Simulation summary

Within DD-RSH-CAM, a Hf atom occupying a Mg lattice site in Cd1 Mg3 Te4 in P$\bar{4}$3m (an ordered alloy) is found to have a r$_{min}$(Hf–Te), charge state q = -1 of 2.81 Å and a Hf displacement from the ideal lattice site, charge state -1 of 0.40 Å.